First-principles data

formula  symmetry  system  theory  result
4H-SiC  P6₃mc  Mn incorporated on the Si sublattice, 2a site, CN = 4 (C), d_avg = 1.88 Å  DD-RSH-CAM  nearest-neighbor Mn-C distance (charge state -2) 2.09 Å; displacement of Mn from the lattice site in charge state -2 0.01 Å
C  Fd-3m  Mn on C's site  DFT (r2SCAN)  nearest-neighbor Mn-C distance (charge state 0) 1.74 Å; displacement of Mn from the lattice site in charge state 0 0.02 Å